Relaxed structures from a DFT study of the intrinsic stacking fault on (111) in a random zinc-blende Cd0.75Hg0.25Te alloy

They can include metastable forms and reference structures, such as a clean host or a free molecule. Learned potentials proposed many of the starting structures, and made any amorphous part.

The alloy (54 Cd, 18 Hg and 72 Te atoms), relaxed in r2SCAN:
144
Lattice="13.919 -8.0361 0 0 16.0723 0 0 -2.6787 22.7486" pbc="T T T"
Cd 11.598 -6.696 0.473
Hg 4.64 -2.677 0.476
Cd 9.277 -2.681 0.474
Cd 2.317 1.343 0.477
Hg 6.96 1.343 0.478
Cd 11.604 1.341 0.473
Cd -0.001 5.357 0.472
Cd 4.638 5.36 0.472
Cd 9.283 5.362 0.472
Cd 2.32 9.375 0.473
Cd 6.958 9.373 0.469
Hg 0 13.393 0.473
Te 11.6 -6.695 3.313
Te 4.641 -2.673 3.321
Te 9.279 -2.678 3.314
Te 2.32 1.342 3.316
Te 6.96 1.34 3.329
Te 11.594 1.336 3.312
Te 0 5.358 3.312
Te 4.634 5.356 3.312
Te 9.289 5.353 3.311
Te 2.319 9.371 3.311
Te 6.966 9.378 3.308
Te 0 13.403 3.318
Cd 9.282 -5.356 4.261
Cd 13.917 -5.355 4.259
Cd 2.322 -1.336 4.261
Cd 6.962 -1.341 4.262
Cd 11.602 -1.341 4.258
Cd 4.639 2.68 4.263
Cd 9.281 2.68 4.265
Cd 2.318 6.698 4.263
Hg 6.962 6.696 4.259
Cd 11.597 6.701 4.262
Hg 0 10.718 4.261
Hg 4.641 10.713 4.262
Te 9.271 -5.366 7.099
Te 2.313 -1.345 7.101
Te 6.965 -1.347 7.102
Te 11.593 -1.338 7.096
Te 0.005 2.674 7.099
Te 4.639 2.683 7.102
Te 9.279 2.675 7.104
Te 2.325 6.691 7.1
Te 6.961 6.691 7.108
Te 11.6 6.695 7.102
Te 0 10.719 7.107
Te 4.64 10.711 7.111
Cd 13.917 -8.037 8.049
Hg 11.596 -4.02 8.046
Cd 11.597 4.016 8.046
Cd 4.639 8.032 8.045
Cd 9.281 8.031 8.049
Cd 2.322 12.051 8.049
Cd 6.959 -4.022 8.053
Hg 4.64 -0.003 8.051
Cd 9.277 -0.001 8.052
Hg 13.917 -0.002 8.051
Cd 2.317 4.017 8.051
Cd 6.961 4.012 8.05
Te 6.959 -4.02 10.892
Te 11.598 -4.017 10.895
Te 0 0.011 10.886
Te 4.639 0 10.899
Te 9.269 -0.006 10.889
Te 2.321 4.02 10.889
Te 6.96 4.017 10.891
Te 11.592 4.021 10.885
Te -0.001 8.031 10.895
Te 4.65 8.03 10.885
Te 9.28 8.035 10.889
Te 2.325 12.056 10.888
Cd 11.598 -6.698 11.838
Cd 4.64 -2.681 11.844
Cd 9.278 -2.681 11.843
Cd 2.318 1.341 11.84
Cd 6.959 1.341 11.843
Hg 11.597 1.338 11.84
Cd 0.001 5.354 11.839
Cd 4.64 5.356 11.842
Cd 9.277 5.359 11.843
Hg 2.322 9.374 11.839
Cd 6.961 9.375 11.842
Hg -0.001 13.395 11.836
Te 11.593 -6.694 14.684
Te 4.643 -2.676 14.689
Te 9.28 -2.678 14.689
Te 2.324 1.343 14.686
Te 6.959 1.342 14.689
Te 11.597 1.342 14.693
Te 0 5.349 14.686
Te 4.638 5.358 14.687
Te 9.28 5.359 14.687
Te 13.916 5.357 14.688
Te 2.321 9.371 14.69
Te 6.96 9.377 14.687
Cd 6.959 -4.016 15.637
Cd 11.597 -4.017 15.64
Hg 0 0 15.644
Cd 4.64 0 15.639
Cd 9.277 0 15.636
Hg 13.918 -0.005 15.646
Cd 2.321 4.018 15.641
Cd 6.959 4.02 15.636
Cd 11.598 4.021 15.64
Cd 4.643 8.036 15.639
Cd 9.279 8.037 15.639
Hg 2.318 12.052 15.643
Te 6.959 -4.021 18.483
Te 11.606 -4.021 18.484
Te 0.002 0.002 18.497
Te 4.638 0.004 18.484
Te 9.282 0.001 18.483
Te 2.322 4.02 18.486
Te 6.961 4.029 18.481
Te 11.599 4.018 18.485
Te -0.001 8.035 18.499
Te 4.641 8.038 18.485
Te 9.28 8.038 18.485
Te 2.315 12.053 18.494
Cd 11.597 -6.696 19.433
Hg 4.641 -2.677 19.44
Hg 9.278 -2.679 19.441
Cd 2.323 1.343 19.435
Hg 6.96 1.342 19.438
Cd 11.597 1.341 19.433
Cd 0.001 5.355 19.435
Cd 4.64 5.359 19.432
Cd 9.282 5.36 19.432
Cd 13.915 5.357 19.433
Cd 2.323 9.375 19.431
Cd 6.96 9.377 19.434
Te 11.599 -6.696 22.274
Te 4.637 -2.674 22.282
Te 9.284 -2.681 22.284
Te 2.32 1.341 22.275
Te 6.96 1.348 22.281
Te 11.594 1.335 22.272
Te 0.001 5.356 22.275
Te 4.64 5.358 22.272
Te 9.281 5.359 22.273
Te 2.32 9.37 22.271
Te 6.965 9.371 22.272
Te 0 13.402 22.273

The alloy (54 Cd, 18 Hg and 72 Te atoms), relaxed in r2SCAN:
144
Lattice="13.919 -8.0361 0 0 16.0723 0 2.3198 1.3394 22.7484" pbc="T T T"
Cd 9.278 -2.68 0.474
Cd 13.919 -2.678 0.472
Cd 2.317 1.344 0.477
Hg 6.96 1.343 0.479
Cd 11.605 1.342 0.474
Cd 4.638 5.361 0.473
Cd 9.283 5.362 0.473
Hg 13.92 5.358 0.472
Cd 2.321 9.376 0.473
Cd 6.959 9.374 0.469
Cd 11.599 9.377 0.473
Hg 4.64 13.395 0.475
Te 9.278 -2.681 3.315
Te 13.918 -2.68 3.312
Te 2.319 1.34 3.315
Te 6.958 1.338 3.33
Te 11.592 1.334 3.312
Te 4.633 5.353 3.313
Te 9.287 5.35 3.312
Te 13.918 5.365 3.318
Te 2.318 9.369 3.311
Te 6.965 9.375 3.308
Te 11.599 9.375 3.313
Te 4.639 13.398 3.321
Cd 13.916 -5.357 4.259
Cd 6.961 -1.343 4.262
Cd 11.601 -1.344 4.257
Cd 4.638 2.677 4.264
Cd 9.28 2.678 4.265
Hg 13.918 2.68 4.261
Cd 2.317 6.696 4.263
Hg 6.961 6.694 4.26
Cd 11.596 6.699 4.262
Hg 4.639 10.711 4.261
Cd 9.281 10.714 4.261
Cd 2.321 14.734 4.261
Te 13.926 -5.359 7.099
Te 6.966 -1.345 7.103
Te 11.594 -1.337 7.096
Te 4.64 2.686 7.103
Te 9.281 2.678 7.105
Te 13.92 2.686 7.107
Te 2.326 6.693 7.1
Te 6.962 6.694 7.108
Te 11.601 6.697 7.102
Te 4.641 10.714 7.111
Te 9.272 10.708 7.099
Te 2.315 14.73 7.101
Hg 11.597 -4.019 8.045
Hg 13.919 0 8.05
Cd 11.598 4.018 8.048
Cd 4.64 8.035 8.045
Cd 9.282 8.033 8.05
Cd 13.918 8.037 8.048
Cd 2.322 12.053 8.048
Hg 4.641 -0.001 8.052
Cd 9.28 0.001 8.052
Cd 2.318 4.019 8.053
Cd 6.962 4.015 8.05
Cd 6.96 12.053 8.052
Te 11.597 -4.019 10.894
Te 4.639 -0.002 10.9
Te 9.27 -0.006 10.889
Te 13.918 -0.006 10.893
Te 2.32 4.019 10.891
Te 6.96 4.017 10.891
Te 11.592 4.02 10.888
Te 4.649 8.03 10.885
Te 9.279 8.035 10.89
Te 13.917 8.046 10.885
Te 2.323 12.055 10.888
Te 6.958 12.052 10.891
Cd 9.277 -2.682 11.842
Cd 13.919 -2.685 11.839
Cd 2.319 1.341 11.837
Cd 6.958 1.34 11.843
Hg 11.597 1.338 11.842
Cd 4.639 5.355 11.841
Cd 9.276 5.358 11.845
Hg 13.918 5.357 11.839
Hg 2.322 9.373 11.84
Cd 6.961 9.375 11.842
Cd 11.597 9.375 11.84
Cd 4.639 13.391 11.841
Te 9.279 -2.678 14.688
Te 13.912 -2.677 14.685
Te 2.315 1.338 14.683
Te 6.963 1.342 14.687
Te 11.599 1.34 14.697
Te 4.643 5.36 14.686
Te 9.279 5.36 14.689
Te 13.916 5.36 14.692
Te 2.32 9.368 14.692
Te 6.959 9.377 14.687
Te 11.599 9.376 14.686
Te 4.641 13.388 14.686
Cd 11.597 -4.019 15.641
Hg 4.637 -0.002 15.642
Cd 9.278 0.001 15.637
Cd 13.917 -0.002 15.639
Hg 2.32 4.017 15.644
Cd 6.96 4.017 15.638
Cd 11.597 4.019 15.637
Cd 4.642 8.036 15.64
Cd 9.279 8.038 15.635
Cd 13.918 8.037 15.641
Hg 2.318 12.05 15.646
Cd 6.961 12.054 15.64
Te 11.6 -4.016 18.485
Te 4.635 -0.001 18.491
Te 9.279 -0.002 18.483
Te 13.926 -0.002 18.484
Te 2.322 4.021 18.496
Te 6.958 4.023 18.483
Te 11.602 4.02 18.483
Te 4.642 8.038 18.485
Te 9.281 8.047 18.481
Te 13.918 8.036 18.485
Te 2.32 12.054 18.499
Te 6.962 12.056 18.485
Cd 9.28 -2.677 19.434
Cd 13.918 -2.677 19.433
Cd 2.317 1.34 19.431
Hg 6.96 1.342 19.439
Hg 11.598 1.339 19.442
Cd 4.643 5.362 19.435
Hg 9.28 5.361 19.438
Cd 13.917 5.36 19.433
Cd 2.322 9.374 19.435
Cd 6.96 9.378 19.432
Cd 11.602 9.378 19.433
Cd 4.644 13.394 19.43
Te 9.285 -2.682 22.272
Te 13.92 -2.677 22.274
Te 2.321 1.349 22.271
Te 6.957 1.345 22.281
Te 11.604 1.338 22.285
Te 4.64 5.36 22.275
Te 9.28 5.367 22.281
Te 13.914 5.354 22.272
Te 2.321 9.376 22.275
Te 6.96 9.377 22.273
Te 11.601 9.377 22.273
Te 4.641 13.389 22.27

The alloy (54 Cd, 18 Hg and 72 Te atoms), relaxed in r2SCAN:
144
Lattice="13.919 -8.0361 0 0 16.0723 0 -2.3198 1.3394 22.7483" pbc="T T T"
Cd 11.598 -6.695 0.473
Hg 4.64 -2.677 0.475
Cd 9.277 -2.68 0.474
Cd 2.316 1.344 0.477
Hg 6.96 1.343 0.478
Cd 11.603 1.342 0.473
Cd -0.002 5.358 0.472
Cd 4.637 5.361 0.473
Cd 9.282 5.362 0.473
Cd 2.32 9.376 0.473
Cd 6.958 9.374 0.469
Hg -0.001 13.395 0.472
Te 11.601 -6.697 3.313
Te 4.642 -2.675 3.321
Te 9.281 -2.681 3.315
Te 2.321 1.34 3.316
Te 6.961 1.338 3.329
Te 11.595 1.334 3.312
Te 0.002 5.356 3.312
Te 4.636 5.353 3.313
Te 9.29 5.351 3.312
Te 2.321 9.369 3.311
Te 6.968 9.375 3.309
Te 0.002 13.401 3.318
Cd 9.284 -5.358 4.262
Cd 2.323 -1.338 4.261
Cd 6.963 -1.343 4.261
Cd 11.603 -1.343 4.258
Cd 0 2.679 4.26
Cd 4.641 2.677 4.263
Cd 9.282 2.678 4.265
Cd 2.32 6.696 4.263
Hg 6.964 6.694 4.26
Cd 11.599 6.699 4.263
Hg 0.001 10.716 4.261
Hg 4.642 10.71 4.261
Te 6.964 -1.345 7.102
Te 11.592 -1.336 7.097
Te 0.004 2.676 7.099
Te 4.638 2.685 7.102
Te 9.278 2.678 7.105
Te 2.324 6.693 7.1
Te 6.959 6.694 7.109
Te 11.599 6.697 7.103
Te -0.002 10.722 7.106
Te 4.639 10.712 7.11
Te 9.27 10.709 7.099
Te 2.312 14.73 7.1
Hg 11.596 -4.018 8.047
Cd -0.003 0.001 8.05
Cd 11.596 4.018 8.048
Hg -0.001 8.036 8.049
Cd 4.637 8.034 8.046
Cd 9.28 8.033 8.049
Cd 2.321 12.053 8.046
Hg 4.639 -0.001 8.051
Cd 9.277 0.002 8.051
Cd 2.316 4.018 8.053
Cd 6.959 4.014 8.051
Cd 6.957 12.053 8.051
Te 11.599 -4.018 10.896
Te 0.001 0.009 10.887
Te 4.64 -0.002 10.9
Te 9.27 -0.006 10.887
Te 2.322 4.018 10.891
Te 6.96 4.016 10.892
Te 11.593 4.019 10.888
Te 0.002 8.03 10.893
Te 4.65 8.029 10.887
Te 9.28 8.034 10.889
Te 2.327 12.055 10.886
Te 6.959 12.051 10.891
Cd 11.598 -6.698 11.837
Cd 4.642 -2.681 11.844
Cd 9.279 -2.682 11.839
Cd 2.319 1.34 11.842
Cd 6.96 1.34 11.844
Hg 11.599 1.337 11.839
Cd 0.001 5.352 11.84
Cd 4.641 5.355 11.844
Cd 9.279 5.357 11.844
Hg 2.324 9.374 11.84
Cd 6.963 9.375 11.842
Hg 0 13.393 11.836
Te 4.64 -2.677 14.689
Te 9.273 -2.676 14.685
Te 2.323 1.341 14.687
Te 6.959 1.341 14.689
Te 11.6 1.332 14.692
Te 0.004 5.36 14.686
Te 4.639 5.358 14.689
Te 9.276 5.36 14.688
Te 2.32 9.377 14.695
Te 6.961 9.377 14.687
Te 11.595 9.374 14.684
Te 0.003 13.389 14.687
Cd 6.959 -4.019 15.64
Hg 11.598 -4.018 15.644
Cd 4.639 0.003 15.638
Cd 9.277 0.001 15.638
Cd 2.32 4.016 15.639
Cd 6.958 4.018 15.638
Hg 11.6 4.015 15.644
Cd 0.001 8.034 15.641
Cd 4.641 8.037 15.635
Cd 9.279 8.037 15.641
Cd 2.324 12.055 15.64
Hg -0.003 16.069 15.642
Te 6.959 -4.016 18.485
Te 11.6 -4.015 18.496
Te 4.638 -0.002 18.483
Te 9.285 -0.002 18.483
Te 2.317 4.023 18.483
Te 6.961 4.02 18.483
Te 11.597 4.019 18.498
Te 0.001 8.039 18.486
Te 4.64 8.048 18.481
Te 9.277 8.037 18.485
Te 2.32 12.057 18.486
Te -0.006 16.071 18.492
Cd 4.639 -2.676 19.434
Cd 9.277 -2.677 19.433
Hg 2.319 1.342 19.44
Hg 6.957 1.339 19.441
Cd 11.599 1.339 19.435
Cd 0.002 5.362 19.435
Hg 4.64 5.361 19.438
Cd 9.276 5.36 19.433
Cd 2.319 9.378 19.433
Cd 6.961 9.378 19.433
Cd 11.595 9.376 19.431
Cd 0.002 13.394 19.431
Te 11.599 -6.687 22.271
Te 4.644 -2.682 22.272
Te 9.278 -2.677 22.274
Te 2.316 1.345 22.282
Te 6.963 1.338 22.284
Te 11.599 1.34 22.275
Te -0.001 5.36 22.275
Te 4.639 5.367 22.281
Te 9.273 5.355 22.271
Te 2.319 9.377 22.273
Te 6.96 9.377 22.273
Te 0 13.389 22.27

The alloy (54 Cd, 18 Hg and 72 Te atoms), relaxed in r2SCAN:
144
Lattice="13.919 -8.0361 0 0 16.0723 0 2.3198 1.3394 22.7485" pbc="T T T"
Cd 9.277 -2.681 0.475
Cd 13.919 -2.679 0.471
Cd 2.316 1.342 0.475
Hg 6.959 1.342 0.483
Cd 11.604 1.341 0.474
Cd 4.638 5.361 0.472
Cd 9.283 5.361 0.472
Hg 13.919 5.358 0.479
Cd 2.321 9.377 0.471
Cd 6.957 9.374 0.469
Cd 11.599 9.376 0.471
Hg 4.639 13.396 0.48
Te 9.28 -2.68 3.315
Te 13.92 -2.679 3.311
Te 2.32 1.341 3.314
Te 6.96 1.339 3.331
Te 11.594 1.335 3.313
Te 4.635 5.354 3.312
Te 9.288 5.351 3.311
Te 13.919 5.365 3.322
Te 2.319 9.37 3.309
Te 6.966 9.376 3.308
Te 11.6 9.376 3.312
Te 4.641 13.398 3.323
Cd 13.917 -5.356 4.258
Cd 6.963 -1.342 4.263
Cd 11.603 -1.343 4.258
Cd 4.638 2.679 4.263
Cd 9.282 2.679 4.266
Hg 13.919 2.679 4.262
Cd 2.318 6.697 4.262
Hg 6.962 6.694 4.26
Cd 11.596 6.7 4.263
Hg 4.64 10.71 4.262
Cd 9.283 10.714 4.261
Cd 2.322 14.736 4.262
Te 13.922 -5.361 7.097
Te 6.964 -1.346 7.103
Te 11.592 -1.338 7.097
Te 4.637 2.684 7.102
Te 9.278 2.676 7.105
Te 13.917 2.684 7.107
Te 2.323 6.692 7.099
Te 6.959 6.692 7.109
Te 11.598 6.695 7.102
Te 4.638 10.711 7.111
Te 9.27 10.707 7.099
Te 2.312 14.728 7.101
Hg 11.595 -4.019 8.046
Cd 11.596 4.017 8.048
Cd 4.637 8.033 8.045
Cd 9.28 8.032 8.05
Cd 13.915 8.037 8.047
Cd 2.321 12.052 8.048
Hg 4.638 -0.002 8.052
Cd 9.277 0 8.052
Hg 13.917 -0.001 8.052
Cd 2.315 4.018 8.051
Cd 6.959 4.013 8.051
Cd 6.957 12.051 8.052
Te 11.6 -4.016 10.895
Te 4.64 0 10.9
Te 9.271 -0.006 10.889
Te 13.921 -0.002 10.895
Te 2.322 4.021 10.889
Te 6.961 4.017 10.892
Te 11.594 4.02 10.888
Te 4.651 8.031 10.886
Te 9.282 8.035 10.89
Te 13.919 8.047 10.885
Te 2.325 12.057 10.887
Te 6.96 12.053 10.892
Cd 9.279 -2.681 11.837
Cd 13.921 -2.682 11.834
Cd 2.319 1.342 11.833
Cd 6.96 1.341 11.839
Hg 11.598 1.338 11.841
Cd 4.641 5.357 11.837
Cd 9.278 5.358 11.841
Hg 13.919 5.359 11.834
Hg 2.325 9.376 11.839
Cd 6.963 9.375 11.838
Cd 11.599 9.377 11.834
Cd 4.641 13.392 11.839
Te 9.279 -2.679 14.678
Te 13.919 -2.668 14.674
Te 2.326 1.344 14.672
Te 6.959 1.339 14.68
Te 11.593 1.337 14.686
Te 4.64 5.359 14.677
Te 9.279 5.359 14.68
Te 13.914 5.36 14.678
Te 2.326 9.373 14.684
Te 6.961 9.376 14.677
Te 11.593 9.374 14.674
Te 4.647 13.391 14.677
Hg 13.919 -5.355 15.624
Cd 6.961 -1.337 15.63
Cd 11.598 -1.342 15.631
Cd 4.643 2.681 15.629
Cd 9.276 2.682 15.629
Hg 13.919 2.678 15.629
Cd 2.321 6.694 15.632
Cd 6.959 6.698 15.627
Cd 11.596 6.699 15.629
Cd 4.642 10.716 15.631
Cd 9.279 10.716 15.63
Hg 2.318 14.733 15.628
Te 13.918 -5.356 18.48
Te 6.961 -1.344 18.475
Te 11.598 -1.345 18.475
Te 4.634 2.683 18.473
Te 9.281 2.68 18.476
Te 13.925 2.681 18.483
Te 2.319 6.696 18.477
Te 6.953 6.7 18.472
Te 11.605 6.702 18.473
Te 4.639 10.715 18.476
Te 9.278 10.715 18.475
Te 2.321 14.733 18.483
Cd 9.278 -2.678 19.429
Cd 13.918 -2.677 19.428
Cd 2.319 1.339 19.423
Hg 6.96 1.341 19.433
Hg 11.6 1.341 19.436
Cd 4.64 5.357 19.429
Hg 9.281 5.36 19.431
Cd 13.919 5.36 19.427
Cd 2.322 9.372 19.429
Cd 6.96 9.375 19.425
Cd 11.597 9.377 19.426
Cd 4.641 13.395 19.424
Te 9.283 -2.682 22.273
Te 13.919 -2.678 22.274
Te 2.32 1.346 22.27
Te 6.957 1.344 22.281
Te 11.602 1.338 22.286
Te 4.64 5.359 22.273
Te 9.28 5.365 22.281
Te 13.915 5.354 22.272
Te 2.321 9.375 22.274
Te 6.96 9.377 22.271
Te 11.6 9.377 22.272
Te 4.639 13.391 22.27

The alloy (54 Cd, 18 Hg and 72 Te atoms), relaxed in r2SCAN:
144
Lattice="13.919 -8.0361 0 0 16.0723 0 -2.3198 1.3394 22.7485" pbc="T T T"
Cd 11.599 -6.696 0.471
Hg 4.638 -2.675 0.482
Cd 9.277 -2.68 0.474
Cd 2.316 1.342 0.476
Hg 6.959 1.343 0.482
Cd 11.603 1.342 0.473
Cd 0 5.357 0.471
Cd 4.638 5.36 0.473
Cd 9.283 5.362 0.472
Cd 2.32 9.377 0.472
Cd 6.958 9.374 0.469
Hg -0.001 13.394 0.477
Te 11.6 -6.696 3.311
Te 4.64 -2.674 3.325
Te 9.279 -2.68 3.314
Te 2.319 1.341 3.315
Te 6.959 1.339 3.331
Te 11.593 1.335 3.311
Te 0 5.357 3.311
Te 4.634 5.354 3.313
Te 9.288 5.352 3.311
Te 2.319 9.37 3.31
Te 6.966 9.376 3.309
Te -0.001 13.402 3.321
Cd 9.283 -5.357 4.261
Cd 2.321 -1.336 4.262
Cd 6.963 -1.342 4.263
Cd 11.602 -1.342 4.257
Cd -0.002 2.68 4.258
Cd 4.638 2.678 4.263
Cd 9.281 2.679 4.265
Cd 2.318 6.697 4.263
Hg 6.962 6.694 4.26
Cd 11.596 6.701 4.262
Hg 0 10.716 4.261
Hg 4.64 10.71 4.263
Te 6.966 -1.346 7.103
Te 11.595 -1.338 7.096
Te 0.007 2.675 7.098
Te 4.64 2.684 7.103
Te 9.281 2.676 7.105
Te 2.326 6.691 7.1
Te 6.961 6.692 7.109
Te 11.601 6.695 7.102
Te 0.001 10.72 7.107
Te 4.641 10.711 7.112
Te 9.273 10.707 7.099
Te 2.315 14.729 7.102
Hg 11.598 -4.02 8.045
Cd -0.001 0 8.049
Cd 11.598 4.017 8.047
Cd 4.64 8.032 8.046
Cd 9.282 8.032 8.049
Cd 2.323 12.052 8.048
Hg 4.641 -0.002 8.052
Cd 9.28 0 8.051
Cd 2.318 4.017 8.052
Cd 6.962 4.013 8.051
Hg 0 8.035 8.051
Cd 6.96 12.051 8.052
Te 11.597 -4.017 10.895
Te -0.003 0.011 10.886
Te 4.636 0 10.901
Te 9.268 -0.006 10.888
Te 2.319 4.02 10.891
Te 6.958 4.017 10.892
Te 11.591 4.02 10.887
Te -0.001 8.034 10.894
Te 4.648 8.031 10.887
Te 9.278 8.035 10.889
Te 2.322 12.057 10.887
Te 6.957 12.052 10.891
Cd 11.596 -6.696 11.834
Cd 9.277 -2.681 11.837
Cd 2.316 1.342 11.836
Cd 6.957 1.341 11.839
Hg 11.595 1.338 11.838
Cd -0.001 5.354 11.833
Cd 4.639 5.357 11.84
Cd 9.276 5.358 11.839
Hg 2.321 9.376 11.839
Cd 6.96 9.375 11.837
Hg -0.003 13.394 11.835
Cd 4.639 13.392 11.838
Te 4.648 -2.682 14.676
Te 9.28 -2.68 14.677
Te 2.326 1.343 14.676
Te 6.96 1.339 14.68
Te 11.593 1.336 14.684
Te 0 5.368 14.673
Te 4.64 5.358 14.68
Te 9.279 5.358 14.678
Te 2.326 9.374 14.685
Te 6.961 9.376 14.677
Te 11.593 9.372 14.674
Te -0.005 13.395 14.679
Cd 9.279 -5.356 15.629
Hg 2.319 -1.34 15.628
Cd 6.962 -1.338 15.629
Cd 11.598 -1.343 15.632
Hg 0.001 2.681 15.625
Cd 4.643 2.68 15.631
Cd 9.276 2.681 15.628
Cd 2.322 6.694 15.629
Cd 6.959 6.697 15.626
Cd 11.597 6.699 15.632
Hg 0 10.714 15.628
Cd 4.643 10.716 15.631
Te 9.279 -5.356 18.474
Te 6.961 -1.345 18.474
Te 11.599 -1.339 18.477
Te -0.005 2.683 18.477
Te 4.641 2.679 18.477
Te 9.286 2.682 18.474
Te 2.314 6.701 18.474
Te 6.966 6.701 18.471
Te 11.6 6.697 18.476
Te 0.001 10.716 18.486
Te 4.641 10.715 18.477
Te 2.322 14.729 18.481
Cd 4.642 -2.678 19.428
Cd 9.281 -2.678 19.428
Hg 2.319 1.341 19.431
Hg 6.961 1.339 19.435
Cd 11.599 1.338 19.429
Cd 0 5.36 19.428
Hg 4.64 5.359 19.431
Cd 9.28 5.358 19.426
Cd 2.323 9.377 19.428
Cd 6.96 9.376 19.426
Cd 11.597 9.374 19.423
Cd 0.001 13.398 19.425
Te 11.6 -6.69 22.269
Te 4.642 -2.681 22.273
Te 9.279 -2.677 22.273
Te 2.317 1.344 22.282
Te 6.963 1.338 22.284
Te 11.599 1.339 22.274
Te 0 5.358 22.273
Te 4.64 5.365 22.282
Te 9.275 5.355 22.27
Te 2.32 9.376 22.274
Te 6.96 9.377 22.272
Te 0 13.392 22.271

The alloy (54 Cd, 18 Hg and 72 Te atoms), relaxed in r2SCAN:
144
Lattice="13.919 -8.0361 0 0 16.0723 0 0 -2.6787 22.7484" pbc="T T T"
Cd 11.599 -6.696 0.472
Hg 4.639 -2.677 0.481
Cd 9.277 -2.681 0.473
Cd 2.317 1.341 0.477
Hg 6.96 1.341 0.482
Cd 11.604 1.34 0.473
Cd 0 5.357 0.471
Cd 4.638 5.36 0.472
Cd 9.283 5.361 0.473
Cd 2.32 9.376 0.471
Cd 6.957 9.374 0.469
Hg 0 13.393 0.479
Te 11.6 -6.697 3.312
Te 4.641 -2.675 3.324
Te 9.28 -2.681 3.314
Te 2.32 1.34 3.315
Te 6.96 1.338 3.33
Te 11.594 1.334 3.312
Te 0.001 5.356 3.311
Te 4.634 5.353 3.312
Te 9.288 5.351 3.311
Te 2.319 9.369 3.31
Te 6.966 9.375 3.309
Te 0 13.401 3.322
Cd 9.282 -5.358 4.261
Cd 13.917 -5.357 4.258
Cd 2.322 -1.337 4.262
Cd 6.963 -1.343 4.263
Cd 11.602 -1.343 4.257
Cd 4.639 2.678 4.263
Cd 9.282 2.678 4.265
Cd 2.318 6.696 4.262
Hg 6.962 6.694 4.26
Cd 11.596 6.7 4.262
Hg 0 10.714 4.262
Hg 4.64 10.71 4.262
Te 9.271 -5.363 7.099
Te 2.314 -1.342 7.102
Te 6.965 -1.344 7.103
Te 11.593 -1.335 7.096
Te 0.005 2.678 7.098
Te 4.639 2.686 7.102
Te 9.279 2.678 7.105
Te 2.325 6.694 7.099
Te 6.96 6.695 7.109
Te 11.599 6.698 7.102
Te 0 10.722 7.107
Te 4.64 10.714 7.112
Cd 13.917 -8.034 8.047
Hg 11.596 -4.017 8.046
Cd 11.597 4.019 8.047
Cd 4.638 8.035 8.046
Cd 9.281 8.034 8.049
Cd 2.322 12.054 8.049
Cd 6.959 -4.019 8.053
Hg 4.64 0 8.052
Cd 9.278 0.002 8.052
Cd 2.317 4.02 8.051
Cd 6.961 4.015 8.05
Hg -0.001 8.037 8.052
Te 6.958 -4.022 10.893
Te 11.598 -4.019 10.895
Te -0.001 0.008 10.885
Te 4.638 -0.003 10.9
Te 9.269 -0.009 10.889
Te 2.321 4.019 10.889
Te 6.96 4.015 10.891
Te 11.592 4.017 10.886
Te 0 8.031 10.895
Te 4.649 8.029 10.886
Te 9.28 8.033 10.89
Te 2.324 12.055 10.888
Cd 11.598 -6.698 11.834
Cd 4.639 -2.682 11.841
Cd 9.277 -2.683 11.839
Cd 2.318 1.34 11.832
Cd 6.959 1.339 11.839
Hg 11.596 1.336 11.838
Cd 0.001 5.351 11.834
Cd 4.64 5.355 11.838
Cd 9.277 5.356 11.839
Hg 13.917 5.356 11.835
Hg 2.322 9.374 11.84
Cd 6.961 9.373 11.838
Te 11.594 -6.698 14.674
Te 4.646 -2.68 14.68
Te 9.279 -2.679 14.68
Te 2.326 1.346 14.671
Te 6.959 1.34 14.68
Te 11.592 1.337 14.684
Te 0 5.369 14.674
Te 4.641 5.36 14.677
Te 9.279 5.36 14.677
Te 13.913 5.36 14.679
Te 2.325 9.374 14.686
Te 6.96 9.376 14.678
Cd 9.28 -5.355 15.628
Hg 2.318 -1.337 15.626
Cd 6.961 -1.337 15.63
Cd 11.597 -1.343 15.63
Hg 0.001 2.683 15.625
Cd 4.643 2.682 15.629
Cd 9.275 2.683 15.627
Cd 2.321 6.695 15.631
Cd 6.959 6.698 15.629
Cd 11.596 6.7 15.631
Hg -0.001 10.716 15.63
Cd 4.642 10.718 15.631
Te 9.28 -5.364 18.473
Te 2.315 -1.335 18.479
Te 6.961 -1.337 18.476
Te 11.605 -1.336 18.474
Te 0 2.68 18.481
Te 4.635 2.684 18.473
Te 9.286 2.685 18.473
Te 2.32 6.697 18.476
Te 6.96 6.697 18.475
Te 11.599 6.698 18.475
Te 0.001 10.716 18.487
Te 4.641 10.71 18.476
Cd 11.6 -6.696 19.427
Hg 4.64 -2.677 19.432
Hg 9.279 -2.68 19.433
Cd 2.322 1.342 19.427
Hg 6.961 1.343 19.433
Cd 11.598 1.34 19.427
Cd 0 5.358 19.427
Cd 4.641 5.359 19.427
Cd 9.28 5.36 19.427
Cd 2.322 9.377 19.425
Cd 6.959 9.376 19.427
Cd 0 13.394 19.426
Te 11.599 -6.696 22.273
Te 4.637 -2.675 22.281
Te 9.283 -2.681 22.283
Te 2.32 1.34 22.273
Te 6.96 1.346 22.282
Te 11.595 1.335 22.272
Te 0.001 5.356 22.273
Te 4.64 5.358 22.272
Te 9.28 5.359 22.273
Te 2.32 9.372 22.271
Te 6.963 9.372 22.272
Te 0 13.399 22.272
